Calculated properties

- HgIn6Te4 [P-1]: r²SCAN+rVV10 plasma frequency 3.62 eV, rms Fermi velocity 7.17 ×10⁵ m/s, resistivity times mean free path 28.8 ×10⁻¹⁶ Ω m², lowest plasma frequency 3.32 eV, highest plasma frequency 3.89 eV, resistivity times mean free path along best axis 24.1 ×10⁻¹⁶ Ω m²